Computed values

Compound; Case; Method; ⟨Z*⟩ of Ga [e]; ⟨Z*⟩ of Zr [e]; ⟨Z*⟩ of V [e]; ⟨Z*⟩ of O [e]
tetragonal (P42/nmc) ZrO2 co-doped with 3.12 at.% Ga and 3.12 at.% V (cation basis); 0 GPa, Zr30GaVO64 quasirandom supercell, single configuration; r2SCAN+rVV10; 3.39; 5.45; 4.92; -2.69